DFT results

[r2SCAN with semicore states] amorphous InGaZnO4, Zn atom (bonded to 5 O at 1.94 to 2.16 Å), defect-free, quenched sample 2 (remark: such values missed their lab check; a learned potential made the glass): ⁶⁷Zn NMR quadrupolar coupling parameter C_Q = -20.2 MHz